Calculated properties

formula; symmetry; case; experiment; functional; remark; result
antifluorite dimagnesium carbide; -; uniaxial [001] strain of -3.6%, laterally clamped; -; r2SCAN+D4; -; effective mass of electrons 0.27 m_0
SnSiO4; Cmmm; biaxially strained by +3% in the (001) plane, cell otherwise fixed; -; HSE06@PBE; -; calculated minimum vertical band gap 3.316 eV
HfZrSe4; P-4m2; at 1 GPa; -; PBEsol; -; calculated minimum vertical band gap 0.230 eV
Hf3MoN2; Cc; -; -; r2SCAN+D3(BJ)-ATM; -; mean density of states in a window of roughly ±0.4 eV centred on EF 0.378 states/eV per atom
TiRuO4; P-42_1m; uniaxial [001] strain of +1%, laterally clamped; -; SevenNet-0 (machine-learned potential); without LO-TO splitting; highest phonon wavenumber at q = 0 (without LO–TO splitting) 699 cm⁻¹
ScIn2B3N6; P31m; -; -; PBEsol; -; effective mass of electrons 0.49 m_0
Hg5S3Se2; I-4m2; -; -; r2SCAN; without LO-TO splitting; highest phonon wavenumber at q = 0 (without LO–TO splitting) 257 cm⁻¹
LiBaGaF6; P-31c; uniaxial strain ∥ [0001]: +1%; -; SevenNet-0+D3(BJ) (machine-learned potential); -; "E_strain 0.254 meV/atom; longitudinal stress in uniaxial tension (+) or compression (−) 0.549 GPa"
YSc2InN4; I4/mmm; +1.5% uniaxial strain along [100]; -; PBEsol; -; "E_strain 2.257 meV/atom; longitudinal stress in uniaxial tension (+) or compression (−) 3.959 GPa"
TlInAs2; P4/mmm; -; -; PBEsol; -; "lattice constant a 3.768 Å; cell length c 6.767 Å; volumetric mass density 8.107 g/cm^3; mean nearest-neighbour distance 2.861 Å"
cubic barium zirconate; Pm-3m; -; static permittivity 43 (perovskite, 298 K); PBE; doubtful; ε(0) 78.3
GdGaSn2; I-42d; -; -; PBE+U; -; atomic volume 26.0 Å³/atom
GaAl3N4; P-43m; -; -; PET-OMat-S (machine-learned potential); -; "VRH shear modulus G 119.5 GPa; isotropic Young's modulus in the Voigt–Reuss–Hill (VRH) scheme 295.2 GPa; elastic tensor component C11 282.0 GPa; elastic tensor component C12 138.0 GPa; elastic tensor component C44 167.7 GPa; ν_VRH 0.235"
In2GaAlN4; Pm; -; -; HSE06@PBE; -; calculated band gap 1.59 eV
Hf2TiSnO8; Immm; +1.5% uniaxial strain along [010]; -; PBEsol; -; atomic volume 12.0 Å³/atom
KLaSn2O6; I-42m; -; -; PBEsol+D3; -; formation energy per atom -2.24 eV/atom
LiVO2; R3m; -; -; PBEsol; doubtful; "mean density of states in a window of roughly ±0.2 eV centred on EF 0.535 states/eV per atom; mean magnitude of the group velocity on the Fermi surface 2.717 10⁵ m/s"
InGa2AlO6; Cm; +2% uniaxial strain along [001]; -; HSE06@PBE; -; calculated minimum vertical band gap 3.709 eV
GaB4N5; R3m; +2% (10-10) biaxial strain; -; r2SCAN+rVV10; -; effective mass of electrons 0.50 m_0
CdHgSSe; R3m; P = 4 GPa; -; r2SCAN; -; atomic volume 25.8 Å³/atom
ZrMoN2; P-3m1; -; -; PBEsol; doubtful; mean density of states in a window of roughly ±0.2 eV centred on EF 0.320 states/eV per atom
In3Al2BN6; Cm; -; -; optB88-vdW; -; calculated minimum vertical band gap 1.024 eV
CoFe; Cmmm; uniaxial strain ∥ [001]: +1.5%; unstrained CoFe (Pm-3m): ordered moment 2.9 μB (for Fe, ordered alloy, neutron diffraction and magnetometer); LDA; -; "mean density of states in a window of roughly ±0.2 eV centred on EF 0.964 states/eV per atom; mean magnitude of the group velocity on the Fermi surface 3.388 10⁵ m/s; spin polarisation near the Fermi level -64.07 %; maximum atom-resolved spin moment 2.546 μB; E_strain 2.072 meV/atom; longitudinal stress in uniaxial tension (+) or compression (−) 4.204 GPa"
Al4TeSe2S; P3; -; -; PBE+D3(BJ); -; effective mass of electrons 0.49 m_0